We ran optB86b-vdW on Janus MoSSe (S-Mo-Se from bottom to top) on monolayer WSe₂ with AbA CaC stacking (atomic planes listed from the bottom, A/B/C for anions, layers strained to share one in-plane unit cell) (remark: not checked against measurements; sensitive to the choice of valence shells) and found that its relative energy with respect to AbA BcB stacking is 8.24 meV per unit cell and its interlayer gap Δz between the interfacial atomic planes is 3.119 Å.
When cleavage of fluorine from surface-bound SiFI₃, with SiI₃ and F both staying adsorbed, on tetragonal MoSi₂(112) terminated by silicon is calculated with harmonic transition-state theory on optB88-vdW//rev-vdW-DF2 (remark: the same calculation in rev-vdW-DF2 missed its lab check on barriers; an adsorbate has partly split; the path may rise further; a lower path, on which other bonds change too, may exist; the barrier may be far too high, as the path may not begin at the reactant's lowest pose; only an estimate, as no saddle converged), the log10 k_f(200 °C) in s⁻¹ is -9.3, the log10 k_f(300 °C) in s⁻¹ is -5.8 and the log10 k_f(400 °C) in s⁻¹ is -3.2.
When the dissociation step *Ti(HF)NF₃ → *TiNF₃ + *HF on the (100) facet of TiN terminated by both N and Ti is calculated with rev-vdW-DF2 (remark: this method missed its lab check; freeing the products takes more than this barrier; a reactant or product has no intact minimum), the transition-state energy relative to the adsorbed reactant is 0.37 eV.
We ran r2SCAN on HSE06 geometries on Au on Hf's site in monoclinic HfO2 [P21/c] (charge -2, spin 1/2, about C1 symmetry, nucleus: Au with 4 O at 2.06 to 2.23 Å, part of the defect and with the most spin) (remark: transition-metal guests' couplings missed their lab check; the orbital term is left out, and may be large) and found that its isotropic HFCC of gold-197 is -191 MHz and its ¹⁹⁷Au anisotropic hyperfine coupling b (A_∥ = a + 2b) is -24.2 MHz.
When interstitial H in a-InGaZnO₄ cooled at a rate of 270 K ps⁻¹ (averaged over samples, E_F at the CBM, relative to ½H₂) is calculated with DFT-r2SCAN (remark: a learned potential made the glass; the activation energy is too high, to judge by measurements), the E_f + E_m (lowest formation energy, long-range migration barrier), q = +1 is 0.07 eV.
When an isolated neutral C–Ag atom pair (unrestricted formalism, lowest electronic state obtained) is calculated with scalar-relativistic r2SCAN, the excess of α over β electrons at an interatomic distance of 0.45 Å is 3, the excess of α over β electrons at an interatomic distance of 0.5 Å is 3, the excess of α over β electrons at an interatomic distance of 0.6 Å is 1, the excess of α over β electrons at an interatomic distance of 0.7 Å is 1, the excess of α over β electrons at an interatomic distance of 0.8 Å is 1 and the excess of α over β electrons at an interatomic distance of 0.9 Å is 1.
We ran r2SCAN+rVV10 on NH3 adsorbed on a full inhibitor layer of acetic acid (bound by AcOH → C2H3O2* + ½ H2; 7.6 per nm²) on clean (0001) surface of ruthenium (lateral cell area: 1.57 nm²) (remark: this method missed its lab check on layers' densities and losses; includes a rearrangement of the surface) and found that its adsorption energy for molecular (undissociated) adsorption, negative if favorable is -0.65 eV.
We ran ωB97M(2)//PBE0-D3(BJ) on the gas-phase reaction InMe3 + H2O → InMe2(OH) + CH4 (remark: not checked against measurements) and found that its enthalpy of reaction at 298 K is -73.2 kJ/mol.
When the elementary step CH₂CH* + O* → C₂H₂* + OH* on Ir(111) is calculated with harmonic transition-state theory on rev-vdW-DF2 (remark: this method missed its lab check on barriers), the log10 of the forward rate constant in site⁻¹ s⁻¹ at 200 °C and unit coverages is 1.2, the log10 of the forward rate constant in site⁻¹ s⁻¹ at 300 °C and unit coverages is 3.4, the log10 of the forward rate constant in site⁻¹ s⁻¹ at 400 °C and unit coverages is 4.9 and the log10 k_b (s⁻¹ per site, unit coverages) at 300 °C is 2.3.
When PF₂Br⁻(g) → PFBr(g) + F⁻(g) is calculated with ωB97M-V//ωB97X-D3(BJ) (remark: not checked against measurements), the 0 K dissociation energy is 2.84 eV.
When the reaction Ni(tmeda)Cl2(g) + 5/2 SiH3CH3(g) → NiSi2(s) + tmeda(g) + 1/2 SiCl4(g) + 5/2 H2(g) + 5/2 CH4(g) (tmeda: tetramethylethylenediamine) is calculated with ωB97M(2) with measured sublimation enthalpies and rev-vdW-DF2's formation energy of the solid (remark: the same calculation in ωB97M-V missed its lab check), the enthalpy of reaction at 298 K is -2.02 eV.
When an O atom (bonded to 1 In and 2 Ga; 2.27 Å from the defect) at an O vacancy holding one H (charge +1; as H on metal; the missing O was bonded to 3 Ga; nearest metals Ga at 2.0 Å, Ga at 2.2 Å, Ga at 2.7 Å, Ga at 3.0 Å and Ga at 3.3 Å) in amorphous indium-gallium oxide (1:5 In:Ga) is calculated with HSE06 on r2SCAN geometries (remark: such values missed their lab check; a learned potential made the glass; includes a lasting rearrangement of the glass), the ¹⁷O C_Q is 6.18 MHz.
We ran LC-ωPBE-D3(BJ)/SMD//B3LYP-D4 on the wet-etch step in which aqueous OH⁻ breaks the Ge-Si bond of the SiGe cluster model Ge(OH)₃-SiH₃ (3 extra explicit H2O, [etchant] = 1 M, associative pathway) (remark: this method missed its lab check) and found that its Gibbs free energy of the reactant complex relative to the separated reactants at 25 °C is 14.2 kJ/mol, its ΔG_TS1 relative to the sum of the isolated reactants (Ge–O bond making, T = 25 °C) is 31.0 kJ/mol, its G_rel of the 1st intermediate (adduct, T = 25 °C, referenced to separated reactants) is 18.9 kJ/mol, its G_rel(TS2) at 25 °C (Ge–Si bond rupture, isolated reactants = 0) is 94.6 kJ/mol, its free energy of intermediate 2, with the bond cleaved and a new group on the centre, relative to the isolated reactants at 25 °C is 90.1 kJ/mol and its ΔG(TS3, H transfer) vs. separated reactants at 25 °C is 94.1 kJ/mol.
We ran DFT-HSE06 on Ru on In's site in bixbyite In2O3 [Ia-3] (charge +2, spin 3/2, on the In site with 6 O at a mean 2.18 Å, about S6 symmetry, nucleus: O with 4 In at 2.11 to 2.25 Å, 4.01 Å from the atom with the most spin, mean of 6 alike) and found that its ¹⁷O HFC principal value A_ii (lowest in magnitude) is -0.19 MHz, its ¹⁷O HFC principal value A_ii (second largest in magnitude) is -0.30 MHz, its oxygen-17 hyperfine interaction tensor eigenvalue farthest from zero is -1.24 MHz and its core contribution to the ¹⁷O Fermi contact term is 0.18 MHz.
When the gas-phase dissociative ionization e⁻ + CoCp(CO)(NH3) → CoCp(NH3)⁺ + CO + 2 e⁻ is calculated with B2GP-PLYP-D3(BJ)//ωB97X-D3(BJ) (remark: not checked against measurements; a ground state's spin is unsure; spin-contaminated), the thermochemical reaction threshold ΔE(0 K) is 6.69 eV.
We ran rev-vdW-DF2//r2SCAN+rVV10 on SiMe3Cl adsorbed on β-Si3N4(0001) with 6.0 NH2 and 6.0 NH per nm² (coverage 0.67 per nm², intact) (remark: not checked against measurements) and found that its E_ads (negative for stable adsorption) is -0.40 eV.
We ran DFT-r2SCAN on a substitutional chlorine impurity (Cl_O) in amorphous Ga₂O₃ (charge -1, as a chloride ion, with two electrons trapped near it, with Cl bonded to Ga at 2.33 Å) (remark: a learned potential made the glass; the ion has left its site, so it's more like an interstitial near a neutral vacancy) and found that its highest defect-mode frequency in the harmonic, fixed-host approximation is 299 cm^-1 and its net atomic charge of that Cl from Bader analysis is -0.71 e.
When EtSH adsorbed on Mo(110), with half a layer of O in threefold hollows (2×1) (coverage 0.89 per nm², intact) is calculated with vdW-DF2 (remark: at best metastable, as a reacted form is lower in r2SCAN+rVV10), the shortest S_ads–Mo_surf bond distance is 2.76 Å.
When the gas-phase ion-pair formation e⁻ + InMe2Et → InMe2⁺ + C2H5⁻ + e⁻ is calculated with r2SCAN-D4//ωB97X-D3(BJ) (remark: not checked against measurements), the thermochemical reaction threshold ΔE(0 K) is 8.50 eV.
When the reaction Si-O + NH3 → Si-NH2 + H-O of one molecule with one Si-O bond in borophosphosilicate glass with three B and two P to 14 Si (modelled as Si28B6P4O75) (at one 1.66 Å bond picked for a low transition state, with the attacked Si bonded to 4 O, and the leaving O to 1 P and 1 Si at an angle of 123° to the bond) is calculated with PBE0-D3(BJ) on r2SCAN+rVV10 geometries (remark: barely checked against measurements; the glass is a bond-switching model; other bonds change too; probably about 0.2 eV too low, to judge by coupled cluster on molecules; includes a lasting rearrangement of the glass), the transition-state energy relative to the gas-phase molecule and pristine glass is 0.18 eV.
When Al_i in a-SiCN:H ([H] = 39 at.%) (+2 charge state, Fermi level at the middle of the gap, averaged over supercells using the most stable site in each) is calculated with DD-PBE0 on r2SCAN geometries (remark: not checked against measurements; the glass is a bond-switching model; charge or spin leaves the guest in some cells; an electronic state is unsure; the glass settled further in some cells), the dissolution energy with respect to a free Al atom is -0.68 eV.
When the elementary step SiHOC(CH₃)(CHC(CH₃)(O))* → SiOC(CH₃)(CHC(CH₃)(O))* + H* over the Cu(111) slab is calculated with r2SCAN+rVV10//rev-vdW-DF2 (remark: the same calculation in rev-vdW-DF2 missed its lab check), the transition-state energy relative to the adsorbed reactant is 0.55 eV.
When the inversion boundary (IDB* model) with (101̄0) boundary plane in GaN [P6₃mc] (2% in-plane biaxial tension (strain)) is calculated with PBEsol on r2SCAN geometries (remark: not checked against measurements), the planar fault energy is 238 mJ/m².
When the elementary step CNC(CH₃)NC* + O* → CNC(CH₂)NC* + OH* on Co(0001) is calculated with harmonic transition-state theory on rev-vdW-DF2 (remark: this method missed its lab check on barriers), the log10 of the forward rate constant in site⁻¹ s⁻¹ at 200 °C and unit coverages is -1.0, the log10 of the forward rate constant in site⁻¹ s⁻¹ at 300 °C and unit coverages is 1.2, the log10 of the forward rate constant in site⁻¹ s⁻¹ at 400 °C and unit coverages is 2.8 and the log10 k_b (s⁻¹ per site, unit coverages) at 300 °C is 9.2.